HSE06 ΔSCF on r2SCAN+rVV10 geometries gives an F atom (bonded to W; one of 4 alike) of intact adsorbed WF6 on bare a-Al2O3 surface (surface concentration Γ = 0.90 nm⁻²) (remark: its lab check passed, but had no case like this; one small patch, and a learned potential made the glass; partly dissociated, with a bond stretched by over 18%; at best metastable, as a reacted form is lower; less sure, as electrons probably drifted into a level that the hole pulls down) a BE(F 1s) relative to E_vac of the surface prior to adsorption (single-line experimental calibration) of 691.77 eV. a mean-field microkinetic model on r2SCAN+rVV10//rev-vdW-DF2 (worse than guessing on published processes) predicts that thermal ALD of ScSi on Sc/Si-terminated ScSi(010) (axes c < a < b) from Sc(N(CH3)2)3, then SiCl4, then H2 (doses: 10 Pa for 2 s then 100 Pa for 10 s then 100 Pa for 10 s, with 5 s purges) (remark: this model missed its lab check; the model has no silicide that is richer in Si; growth from the precursor alone may be false; the model has no sink for the precursor's carbon, so any that stays limits growth; some by-products' volatility is assumed; saturation is unsure, as dense layers rebuild the surface; no growth of ScSi, with solid ScN favoured; that may be false, as this functional puts deposition too far uphill) has a net number of Sc atoms deposited per unit area per cycle at 300 °C of 0.00 atoms/nm² and a net number of Sc atoms deposited per unit area per cycle at 400 °C of 0.045 atoms/nm². PBEsol predicts that the band of the in-plane vibration of H bonded to three Mo (the lower in wavenumber of 2 such; one mode per cell) at the reacting site after the step H2O → OH* + H* (H2O dissociates at a bond to H) on bare Mo(110) surface (computational cell 1.1 nm² in area) (remark: such values missed their lab check in r2SCAN+rVV10; the product may have lower forms) has a harmonic frequency ω of 755 cm-1. LDA predicts that monolayer MgCl2 on monolayer GaS (parallel, AbbA BcA stacking) (stacking listed bottom to top, anions in uppercase, layers strained to a common in-plane lattice constant) (remark: not checked against measurements) has a valence band edge referenced to the upper vacuum level of -6.259 eV and a conduction band minimum relative to the top vacuum level of -3.873 eV.